Within ωB97X-D3(BJ), the gas-phase insertion Sn(CH3)4 + SiCl2 → Sn(SiCl2CH3)(CH3)3 is found to have a charge on the tin centre in the product by Hirshfeld partitioning of 0.40 e and a charge on the silicon centre in the product by Hirshfeld partitioning of 0.24 e.